Simulation summary

Task: estimate the one-shot HSE06 on r2SCAN+rVV10 orbitals and geometries result for a free-standing (001) slab of polar orthorhombic (Pca21) HfO2 with 4 cation layers (polar along c, 1×2 lateral cell, O²⁻ excess on the positive face and equal deficit on the negative face, each 1 per 52 Å²) (remark: not checked against measurements; it may have no barrier to the lower form; only metastable; the k-mesh can miss a band edge).
Answer: electron affinity from the bulk CBM at the positive polar surface 1.77 eV and bulk-referenced electron affinity (negative polarization face) 2.66 eV

Q: What does ωB97M-V/SMD//B3LYP-D4 with no outer waters give for aqueous-phase [ReO3(H2PO4)(H2O)2] (distorted octahedral, singlet, ligand bound by 1 phosphoryl O, protonated at phosphoryl O ×2; ligand, in any protonation state: phosphate)?
A: The HOMO energy is -11.224 eV, the ε_LUMO (orbital may be diffuse) is -0.631 eV, the implicit solvation energy is -155.8 kJ/mol and the dipole moment is 11.37 D.